{"formula": "Zn2SeTe", "sg": "P3m1", "xc": "r²SCAN+SOC", "conduction-band effective mass [m_e]": 0.12}
{"formula": "Zr6ZnP2", "sg": "P-62m, No. 189", "xc": "GGA-PBEsol", "cell volume per atom [Å^3/atom]": 18.6}
{"formula": "C15 NbCr2", "case": "+1.6% strain along [001], no Poisson relaxation", "xc": "HSE06 hybrid DFT", "electronic density of states near the Fermi level (within about 0.2 eV) [states/eV per atom]": 0.578, "E(ε) − E(0) [meV atom⁻¹]": 3.171, "longitudinal stress in uniaxial tension (+) or compression (−) [GPa]": 4.574}
{"formula": "SrSnN2", "sg": "I-42d, No. 122", "xc": "HSE06 hybrid DFT", "crystal density [g cm⁻³]": 5.724, "mean nearest-neighbour distance [Å]": 2.195, "length of lattice vector a [Å]": 5.890, "c-axis length [Å]": 7.839, "average nearest-neighbor distance at the 4-coordinate Sr site [Å]": 2.577}